At the PBEsol level, rock-salt titanium(IV) carbide (Fm-3m, cubic) (+1% [110] uniaxial strain, lateral dimensions fixed) shows a density of states within about 0.2 eV of the Fermi level of 0.151 states/eV per atom, a mean Fermi velocity of 5.515 10⁵ m/s, an energy relative to the unstrained cell of 1.473 meV/atom and a uniaxial stress, positive in tension of 4.902 GPa.

According to vdW-DF-cx, the calcium magnesium titanium oxide CaMgTi4O10 (Amm2, orthorhombic) has a theoretical smallest direct gap of 2.782 eV.